Computed values

We ran DFT-r2SCAN on the (100) surface of Hf3NbCN2 (I4mm) (9.0 Å film) and found that its calculated band gap is 0.00 eV.

When Ti2V4MoWSi4 (Cm) is calculated with BEEF-vdW, the density of states within about 0.4 eV of the Fermi level is 0.753 states/eV per atom and the energy of mixing from TiV2WSi2 and TiV2MoSi2 in the Amm2 structure is 0.129 meV/atom.

We ran DFT-PBEsol on GePd9Ti2 (No. 123) and found that its density of states within about 0.4 eV of the Fermi level is 0.336 states/eV per atom.

When Mo-site Re in MoSiTa (No. 189) (1 of 9 replaced) is calculated with DFT-HSE06, the density of states within about 0.4 eV of the Fermi level is 0.222 states/eV per atom.